DFT results

crystal, system, functional, remark, result
parallel heterobilayer of MgBr2 on GaSe with AbbA CaB stacking, "sites lettered from the bottom, anions in capitals, strained to a common lattice", rev-vdW-DF2, not checked against measurements; sensitive to the choice of valence shells, interlayer sliding energy relative to the AbbA BcA registry 0.47 meV per unit cell; interlayer distance between facing atomic planes 3.275 Å
a bilayer of SnSSe (S-Sn-Se from the bottom) on GaSe midway between AbbA BcA and AbbA CaB stacking, "sites lettered from the bottom, anions in capitals, strained to a common lattice", rev-vdW-DF2, not checked against measurements; sensitive to the choice of valence shells, interlayer sliding energy relative to the AbbA BcA registry 21.63 meV per unit cell; interlayer distance between facing atomic planes 3.169 Å
a bilayer of PtSSe (S-Pt-Se from the bottom) on GaS midway between AbbA BcA and AbbA CaB stacking, "sites lettered from the bottom, anions in capitals, strained to a common lattice", optB86b-vdW, not checked against measurements; sensitive to the choice of valence shells, interlayer sliding energy relative to the AbbA BcA registry 21.23 meV per unit cell; interlayer distance between facing atomic planes 3.081 Å
a bilayer of HfSSe (S-Hf-Se from the bottom) on GaSe in AbbA AbC stacking, "sites lettered from the bottom, anions in capitals, strained to a common lattice", LDA, not checked against measurements, interlayer sliding energy relative to the AbbA BcA registry 59.06 meV per unit cell; interlayer distance between facing atomic planes 3.563 Å; electrostatic potential jump from the vacuum below to the vacuum above -237.2 mV